Compound	Space group	Case	Functional	Result
Zr8Cu3Ag	P4/mmm	-	r2SCAN	volume 19.8 Å³/atom
Na2OsBr6 (sodium osmium bromide)	P2_1/c	189Os Mössbauer resonance	r²SCAN+rVV10	osmium isomer shift δIS (rel. to Ir-189 source) 1.06 mm/s
intermetallic FeNi2Au	Pmmm	-	r2SCAN	formation enthalpy -0.01 eV/atom
SrCu2Si (strontium copper silicide)	R-3m	-	r2SCAN	reflectance at a wavelength of 450 nm 30 %; reflectance at a wavelength of 550 nm 61 %; reflectance at a wavelength of 633 nm 63 %; reflectance at a wavelength of 650 nm 62 %